Simulation summary

Task: estimate the SevenNet-l3i5+D3(BJ) (machine-learned potential) result for trigonal ScLuLa<sub>2</sub>O<sub>6</sub> (P3m1).
Answer: min. optical phonon freq. at Γ (imag. as negative) 57.66 cm⁻¹

Q: What does PBEsol give for rhombohedral Sc<sub>2</sub>MgSe (R-3m)?
A: The min. optical phonon freq. at Γ (imag. as negative) is 146.0 cm⁻¹.

Task: estimate the PBEsol result for tetragonal ZnCuBa<sub>4</sub> (P4/mmm).
Answer: min. optical phonon freq. at Γ (imag. as negative) 24.45 cm⁻¹

Task: estimate the SevenNet-0 (machine-learned potential) result for Hf2RuAl3 (P63/mmc).
Answer: min. optical phonon freq. at Γ (imag. as negative) 42.30 cm⁻¹

Q: What does MACE-MPA-0 (machine-learned potential) give for monoclinic IrV<sub>2</sub>Te<sub>6</sub> (C2/m)?
A: The min. optical phonon freq. at Γ (imag. as negative) is 45.20 cm⁻¹.

Task: estimate the MACE-MPA-0 (machine-learned potential) result for orthorhombic CoFe<sub>2</sub>Mn<sub>3</sub> (Cmm2).
Answer: min. optical phonon freq. at Γ (imag. as negative) 21.83 cm⁻¹

Q: What does MACE-MPA-0 (machine-learned potential) give for monoclinic ordered Hg<sub>0.5</sub>Zn<sub>0.5</sub>S (Cm)?
A: The min. optical phonon freq. at Γ (imag. as negative) is 27.68 cm⁻¹.

Q: What does PET-MAD-S 1.6 (machine-learned potential) give for Hg5S2Se2Te (I-4m2)?
A: The min. optical phonon freq. at Γ (imag. as negative) is 14.94 cm⁻¹.

Task: estimate the PBEsol result for monoclinic CrCu<sub>2</sub>Na<sub>2</sub>Te<sub>4</sub> (C2/m).
Answer: min. optical phonon freq. at Γ (imag. as negative) 50.65 cm⁻¹

Task: estimate the PET-OMat-S (machine-learned potential) result for ThPtIn (P-62m).
Answer: min. optical phonon freq. at Γ (imag. as negative) 69.52 cm⁻¹

Task: estimate the PBEsol result for tetragonal SnPb<sub>4</sub>S<sub>5</sub> (I4/m).
Answer: min. optical phonon freq. at Γ (imag. as negative) -57.59 cm⁻¹

Task: estimate the MACE-MPA-0 (machine-learned potential) result for tetragonal MgCaBa<sub>6</sub> (I4/mmm).
Answer: min. optical phonon freq. at Γ (imag. as negative) 33.16 cm⁻¹

Q: What does PBEsol give for tetragonal AgRaSF (P4/nmm)?
A: The min. optical phonon freq. at Γ (imag. as negative) is 47.22 cm⁻¹.

Q: What does PBEsol give for tetragonal IrZrBa (P4/nmm)?
A: The min. optical phonon freq. at Γ (imag. as negative) is 52.24 cm⁻¹.

Task: estimate the PBEsol result for monoclinic Zn<sub>2</sub>HgSSe<sub>2</sub> (Cm).
Answer: min. optical phonon freq. at Γ (imag. as negative) 34.79 cm⁻¹

Task: estimate the PBEsol result for tetragonal RuTi<sub>2</sub>Si<sub>2</sub> (P4/mbm).
Answer: min. optical phonon freq. at Γ (imag. as negative) 63.83 cm⁻¹

Task: estimate the PBEsol result for hexagonal Sn<sub>2</sub>Al<sub>3</sub>CoLa<sub>3</sub> (P-62m).
Answer: min. optical phonon freq. at Γ (imag. as negative) 83.97 cm⁻¹

Q: What does PET-OMat-S (machine-learned potential) give for monoclinic AlGa<sub>5</sub>P<sub>4</sub>As<sub>2</sub> (Cm)?
A: The min. optical phonon freq. at Γ (imag. as negative) is 69.31 cm⁻¹.

Task: estimate the PBEsol result for tetragonal In<sub>2</sub>Sc<sub>4</sub>O (I4/mmm).
Answer: min. optical phonon freq. at Γ (imag. as negative) 87.02 cm⁻¹

Q: What does MACE-MPA-0 (machine-learned potential) give for monoclinic In<sub>2</sub>Ti<sub>3</sub>Se<sub>6</sub> (C2/m)?
A: The min. optical phonon freq. at Γ (imag. as negative) is 36.46 cm⁻¹.

Task: estimate the PBEsol result for triclinic CdPb<sub>2</sub>S<sub>2</sub>Se (P1) (remark: doubtful: it relaxed to a cell whose proportions differ from the given one's by over 8%).
Answer: min. optical phonon freq. at Γ (imag. as negative) 34.73 cm⁻¹

Q: What does PET-MAD-S 1.6 (machine-learned potential) give for RbCaF3 (P4/mbm)?
A: The min. optical phonon freq. at Γ (imag. as negative) is 56.01 cm⁻¹.

Task: estimate the PBEsol result for tetragonal Ni<sub>5</sub>Co<sub>4</sub> (I4/mmm).
Answer: min. optical phonon freq. at Γ (imag. as negative) 187.2 cm⁻¹

Q: What does SevenNet-l3i5 (machine-learned potential) give for orthorhombic CaCs<sub>2</sub>ClI<sub>3</sub> (Immm)?
A: The min. optical phonon freq. at Γ (imag. as negative) is 13.30 cm⁻¹.